monoclinic BiSbSe2Te in Cm, Cl_Se (site 1 of 4), 1 in 12 | PET-OMat-S+D3(BJ) (machine-learned potential) | ΔE_sub: -0.74 eV
rhombohedral ordered Cd0.5Zn0.5Te0.75Se0.25 in R3m | DFT (LDA) | computed band gap: 0.19 eV